Computed values

BCo$_2$LaP in I4mm, tetragonal, K-for-La substitution, 1 in 5 by rVV10 (remark: doubtful: it includes the strain energy of another functional's geometry) -> energy of substitution 2.17 eV
enargite-type copper selenophosphate, Sn-for-Se substitution (site 2 of 3), 1 in 16 by MS-B86bl (remark: doubtful: it includes the strain energy of another functional's geometry) -> energy of substitution 1.29 eV
NbPtS$_4$ in P$\bar{3}$m1, trigonal, Br-for-S substitution (next to 3 Nb), 1 in 16 by r2SCAN meta-GGA (remark: doubtful: it includes the strain energy of another functional's geometry) -> energy of substitution -0.41 eV
molybdenum monophosphide in P3m1, trigonal, La-for-Mo substitution, 1 in 18 by r2SCAN meta-GGA (remark: doubtful) -> energy of substitution 2.55 eV
Zr2B in R-3m, S substituting for B, 1 in 8 by DFT (PBEsol) -> energy of substitution 1.84 eV
Ag2CdSiS4 in Pmn21, O substituting for S (site 1 of 3), 1 in 16 by DFT (PBEsol) -> energy of substitution -1.48 eV
Cl$_6$SnZr in R$\bar{3}$, rhombohedral, Ag-for-Sn substitution, 1 in 4 by PET-OMat-S (machine-learned potential) -> energy of substitution 1.84 eV
As$_3$Sc$_4$Se in Pm$\bar{3}$m, cubic, Br-for-Se substitution, 1 in 4 by r2SCAN meta-GGA -> energy of substitution 1.32 eV
orthorhombic LaScO3 in Pnma, Hf substituting for Sc, 1 in 8 by rMS-RPBEl (remark: doubtful: it includes the strain energy of another functional's geometry) -> energy of substitution 1.66 eV
Pd2NiSn4 in R-3m, Sb substituting for Sn (7-fold site), 1 in 16 by MS-PBEl (remark: doubtful: it includes the strain energy of another functional's geometry) -> energy of substitution 0.17 eV
Zr3Zn3N in Fd-3m, Ti substituting for Zr, 1 in 12 by PET-OMat-S (machine-learned potential) -> energy of substitution 0.25 eV
In$_4$SbTe$_3$ in I4/mmm, tetragonal, Br-for-Te substitution (site 2 of 2), 1 in 12 by r2SCAN+D3(BJ)-ATM+SOC (remark: doubtful: it includes the strain energy of another functional's geometry) -> energy of substitution -0.55 eV
φ-AgIn2 in I4/mcm, Cd substituting for Ag, 1 in 8 by r2SCAN+D3(BJ) -> energy of substitution 0.26 eV
HfO$_6$PbSc$_2$ in R3, rhombohedral, Mg-for-Sc substitution (site 2 of 2), 1 in 8 by HSE06 hybrid DFT (remark: doubtful: it includes the strain energy of another functional's geometry) -> energy of substitution 4.36 eV
chalcopyrite copper gallium ditelluride in I$\bar{4}$2d, tetragonal, Bi-for-Ga substitution, 1 in 8 by r2SCAN meta-GGA -> energy of substitution 1.60 eV
MgY2AlN in P4/mmm, O substituting for N, 1 in 8 by r2SCAN meta-GGA -> energy of substitution -2.46 eV
SrAgO2 in P4/mmm, Cu substituting for Ag, 1 in 8 by r2SCAN meta-GGA -> energy of substitution -1.05 eV
Al$_2$CaMgZn$_2$ in P$\bar{3}$m1, trigonal, Hg-for-Zn substitution, 1 in 12 by HSE06 hybrid DFT -> energy of substitution -0.25 eV
Cu$_2$Fe$_2$P$_4$Zr$_3$ in P$\bar{3}$m1, trigonal, Hf-for-Zr substitution (next to 6 Cu and 6 P), 1 in 9 by DFT (PBEsol) -> energy of substitution 0.39 eV
YInO3 in P63cm, Mo substituting for In, 1 in 6 by HSE06 hybrid DFT -> energy of substitution 1.28 eV
HgPbSSe in P3m1, trigonal, Ag-for-Pb substitution, 1 in 9 by r2SCAN meta-GGA -> energy of substitution 1.64 eV
Al$_2$In$_3$P$_3$Sb$_2$ in Cm, monoclinic, N-for-P substitution (site 3 of 3), 1 in 9 by PET-OMAD-S+D3(BJ) (machine-learned potential) -> energy of substitution 0.00 eV
GaIn$_3$Pd$_4$Sr$_2$ in P$\bar{4}$m2, tetragonal, K-for-Sr substitution, 1 in 8 by PET-MAD-S 1.6 (machine-learned potential) -> energy of substitution 1.57 eV
N$_4$Ti$_4$V in I4/m, tetragonal, Mn-for-vanadium substitution, 1 in 4 by DFT (PBEsol) -> energy of substitution 1.10 eV
W2C in P-31m, Ti substituting for W, 1 in 18 by HSE06 hybrid DFT -> energy of substitution -2.11 eV
Co$_2$HfSi$_2$ in I4/mmm, tetragonal, Ge-for-Co substitution, 1 in 10 by BLYP (remark: doubtful: it includes the strain energy of another functional's geometry) -> energy of substitution 3.14 eV
Sb$_3$Y$_5$ in P6$_3$/mcm, hexagonal, In-for-Sb substitution, 1 in 12 by AM05 (remark: doubtful: it includes the strain energy of another functional's geometry) -> energy of substitution 1.46 eV
Ge$_6$SSe$_3$Te$_2$ in P1, triclinic, Bi-for-Te substitution (site 2 of 2), 1 in 8 by DFT-LDA (remark: doubtful: it includes the strain energy of another functional's geometry) -> energy of substitution 1.10 eV
Ba$_2$Mg$_3$Si$_4$ in P$\bar{1}$, triclinic, Zr-for-Ba substitution (14-fold site), 1 in 8 by r2SCAN meta-GGA -> energy of substitution 2.37 eV
PdIn in Pm-3m, Na substituting for In, 1 in 16 by DFT (PBEsol) (remark: doubtful) -> energy of substitution 0.48 eV
A-type yttrium sesquioxide, Ta-for-Y substitution, 1 in 18 by DFT (PBEsol) -> energy of substitution 5.39 eV
Ca3Sb2S4Te2 in R-3m, As substituting for S (next to 3 Ca and 3 Sb), 1 in 16 by BEEF-vdW -> energy of substitution 2.03 eV